First-principles data

At the r²SCAN level, TiW4 in C2/m shows a computed band gap of 0.0 eV.
According to r2SCAN+SOC, Pt2PdNi in P4/mmm, No. 123 has a magnetic anisotropy constant of 2.76 MJ/m³, a magnetic anisotropy energy of 0.98 meV per magnetic atom, a magnetic anisotropy field of 20 T, a magnetic hardness parameter of 5.38, a bound on the energy product of 24 kJ/m³ and a spin magnetisation of 0.35 T.
According to HSE06, NiMn(PO4)2 in R3 has a computed band gap of 2.1 eV.
At the r²SCAN level, Sn2Au15Ca2 in R-3m, No. 166 shows a states at the Fermi level per eV per atom of its element (Ca 3d) of 0.28, a states at the Fermi level per eV per atom of its element (Au 5d) of 0.097, a states at the Fermi level per eV per atom of its element (Sn 5s) of 0.041 and a states at the Fermi level per eV per atom of its element (Sn 5p) of 0.65.
At the r²SCAN level, AuCa2P in Amm2, No. 38 shows a colour CIELAB (L*) of 69, a colour CIELAB (a*) of -3, a colour CIELAB (b*) of -4 and a colour CIELAB (C*) of 5.
At the r²SCAN level, AgRh4La2Sb3 in P-4m2, No. 115 shows an energy of formation of -0.8 eV/atom.
According to r2SCAN+SOC, TiHfMg2N4 in P2/m, No. 10 has a valence spin splitting of 0.00 meV, a valence spin splitting coefficient α of 0.00 eV Å, a conduction spin splitting of 0.00 meV and a conduction spin splitting coefficient α of 0.00 eV Å.
According to r2SCAN+SOC, NbVCo2Ge2 in Pm has a valence spin splitting of 0.00 meV and a conduction spin splitting of 0.00 meV.
At the r2SCAN+U level, Ni3MnCr2P6O24 in R3, No. 146 shows a nearest neighbours (P–O) of 1.49 Å, a nearest neighbours (Mn–O) of 1.84 Å, a nearest neighbours (Ni–O) of 1.91 Å and a nearest neighbours (Cr–O) of 2.01 Å.
According to r2SCAN+rVV10, Ba6Te2Se3S in C2/m, No. 12 has a nearest neighbours (Ba–Se) of 3.27 Å, a nearest neighbours (Ba–S) of 3.29 Å and a nearest neighbours (Ba–Te) of 3.42 Å.
According to r2SCAN+U+rVV10, Ag2MnAuCl6 in P1 has a magnetisation of 0.20 T and a spin polarisation at Fermi level of 47 %.
According to r²SCAN, In4AgNi in P4/mmm, No. 123 has a reflectance (450 nm) of 75 %, a reflectance (550 nm) of 71 %, a reflectance (633 nm) of 60 % and a reflectance (650 nm) of 58 %.
At the HSE06 level, Lu2TiO5 in C2/c shows a computed least direct gap of 4.82 eV, a computed band gap with spin-orbit coupling of 4.65 eV and a computed least direct gap with spin-orbit coupling of 4.80 eV.
According to r²SCAN, Pu2ZnBa3O9 in P-3m1, No. 164 has a nearest neighbours (Pu–O) of 2.08 Å, a nearest neighbours (Zn–O) of 2.13 Å and a nearest neighbours (Ba–O) of 2.93 Å.
According to r²SCAN, Ga2Nb4C in Fd-3m, No. 227 has a unscreened plasma energy of free electrons of 2.56 eV, a lowest plasmon of 19.49 eV, a plasmonic quality −ε1/ε2 at 633 nm of 0.01, a sunlight absorbed by an opaque piece of 42 %, a daylight through a 10 nm film of 22 % and a mean interband ε2 from 800 to 2500 nm of 43.
According to r²SCAN, Ir2RuMg8 in Immm, No. 71 has a plasma frequency of 3.61 eV, a rms Fermi velocity of 5.00 ×10⁵ m/s, a resistivity times mean free path of 20.1 ×10⁻¹⁶ Ω m², a lowest plasma frequency of 2.86 eV, a highest plasma frequency of 4.29 eV and a resistivity times mean free path along best axis of 14.7 ×10⁻¹⁶ Ω m².
According to r2SCAN+U, TaCrRa2O6 in Fm-3m, No. 225 has a mean Bader basin volume (Ra) of 22.7 Å³, a mean Bader basin volume (Cr) of 8.2 Å³, a mean Bader basin volume (Ta) of 9.1 Å³ and a mean Bader basin volume (O) of 12.3 Å³.
According to r²SCAN, β-Na2S2 in P63/mmc has an elastic constant (C11) of 57.4 GPa, an elastic constant (C12) of 25.1 GPa, an elastic constant (C13) of 9.9 GPa, an elastic constant (C33) of 51.2 GPa and an elastic constant (C44) of 14.5 GPa.
According to r²SCAN, AgPtMg2Ba in I4mm, No. 107 has a states at Fermi level with spin-orbit coupling of 0.43 per eV per atom.
At the r2SCAN+rVV10 level, MnYBa2S5 in Cmc2_1, No. 36 shows a mean Bader basin volume (Ba) of 25.7 Å³, a mean Bader basin volume (Y) of 14.7 Å³, a mean Bader basin volume (Mn) of 12.1 Å³ and a mean Bader basin volume (S) of 30.9 Å³.
At the r2SCAN+rVV10 level, Ga4HCl6 in Pmn2_1, No. 31 shows a hole mass (along c) of 1.7 m_e, a hole mass (along a) of 10 m_e and a hole mass (along b) of 20 m_e.
According to r2SCAN+rVV10, V3O6(AsO4) in P-4m2 has an electrons per atom (filled shells, O 2p) of 4.7 and a band centre from the valence band top (filled shells, O 2p) of -2.86 eV.
At the r2SCAN+rVV10 level, BiSb in R-3m, No. 166 shows a states at the Fermi level of 0.073 per eV per atom.
At the HSE06 level, Sc2DyRb3Te6 in C2/m, No. 12 (remark: 4f levels left out) shows a computed least direct gap of 2.42 eV.